Calculated properties

Within HSE06, Sr on Hf's site next to Y on Hf's site in monoclinic HfO2 (space group P21/c) (remark: the host may rearrange around Sr_Hf–Y_Hf(-1)) is found to have a metastable transition level above valence band (-1/-2) of 2.05 eV and a metastable transition level below conduction band (-1/-2) of 3.64 eV.